DFT results

PuO(OH) in P21/m by DFT-r2SCAN -> m*_DOS (electrons) 28 m0, effective density of states at the conduction band edge at 300 K 3.7e+21 cm^-3, spacing of the two lowest conduction bands in the spin channel of the CBM 0.02 eV, valence-band hole effective mass 22 m0, m*_DOS,h 18 m0, VB effective density of states at 300 K 2e+21 cm^-3
AlTaO4 in I41md by DFT-r2SCAN -> m*_DOS (electrons) 1.6 m0, effective density of states at the conduction band edge at 300 K 5e+19 cm^-3, energy separation between the two lowest conduction bands 0.57 eV, valence-band hole effective mass 1.8 m0, m*_DOS,h 1.8 m0, VB effective density of states at 300 K 6.1e+19 cm^-3
Mg4Se3S in R3m by r2SCAN+rVV10 -> m*_DOS (electrons) 0.23 m0, effective density of states at the conduction band edge at 300 K 2.8e+18 cm^-3, energy separation between the two lowest conduction bands 1.29 eV, valence-band hole effective mass 2.0 m0, m*_DOS,h 3.8 m0, VB effective density of states at 300 K 1.9e+20 cm^-3
C8H19NO8 in P-1 by r2SCAN+rVV10 -> m*_DOS (electrons) 8.6 m0, effective density of states at the conduction band edge at 300 K 6.4e+20 cm^-3, energy separation between the two lowest conduction bands 0.03 eV, m*_DOS,h 20 m0, VB effective density of states at 300 K 2.3e+21 cm^-3, energy separation between the two highest valence bands 0.00 eV
NaTl2AsF6 in Fm-3m by DFT-r2SCAN -> m*_DOS (electrons) 6.5 m0, effective density of states at the conduction band edge at 300 K 4.2e+20 cm^-3, energy separation between the two lowest conduction bands 0.39 eV, valence-band hole effective mass 9.9 m0, m*_DOS,h 22 m0, VB effective density of states at 300 K 2.7e+21 cm^-3
K2Li4AsP in Pmm2 by DFT-r2SCAN -> m*_DOS (electrons) 0.32 m0, effective density of states at the conduction band edge at 300 K 4.5e+18 cm^-3, energy separation between the two lowest conduction bands 0.78 eV, valence-band hole effective mass 0.61 m0, m*_DOS,h 1.4 m0, VB effective density of states at 300 K 4.3e+19 cm^-3
CaCu3(P2O7)2 in P21/c by DFT-r2SCAN -> m*_DOS (electrons) 16 m0, effective density of states at the conduction band edge at 300 K 1.6e+21 cm^-3, spacing of the two lowest conduction bands in the spin channel of the CBM 0.26 eV, valence-band hole effective mass 8.5 m0, m*_DOS,h 8.0 m0, VB effective density of states at 300 K 5.6e+20 cm^-3
Ga5As2PS3 in Pmm2 by DFT-r2SCAN -> m*_DOS (electrons) 0.21 m0, effective density of states at the conduction band edge at 300 K 2.4e+18 cm^-3, energy separation between the two lowest conduction bands 0.60 eV, valence-band hole effective mass 0.45 m0, m*_DOS,h 1.3 m0, VB effective density of states at 300 K 3.7e+19 cm^-3